Simulation summary

G₀W₀@r²SCAN, with spin-orbit coupling where it matters, at 300 K gives HfPd₂S₆ in P3m1 a G0W0 electron density-of-states effective mass of 2.45 mₑ.
G₀W₀@r²SCAN, with spin-orbit coupling where it matters, at 300 K gives Pd₂S₆Sn in P3̄m1 a G0W0 electron density-of-states effective mass of 3.00 mₑ.
G₀W₀@r²SCAN, with spin-orbit coupling where it matters, at 300 K gives AgAlHg₂Te₄ in I4̄2m (start: r²SCAN, carriers: electrons) a G0W0 electron density-of-states effective mass of 0.07 mₑ.
G₀W₀@r²SCAN, with spin-orbit coupling where it matters, at 300 K predicts that BiO₆Rb₂Ta in Fm3̄m has a G0W0 electron density-of-states effective mass of 0.56 mₑ.
G₀W₀@r²SCAN, with spin-orbit coupling where it matters, at 300 K predicts that PdSiSe3 in C2/m has a G0W0 electron density-of-states effective mass of 0.86 mₑ.
G₀W₀@r²SCAN, with spin-orbit coupling where it matters, at 300 K predicts that rhombohedral Al₄C₃ has a G0W0 electron density-of-states effective mass of 0.90 mₑ.
G₀W₀@r²SCAN, with spin-orbit coupling where it matters, at 300 K gives PtS₂ in Fd3̄m a G0W0 electron density-of-states effective mass of 2.35 mₑ.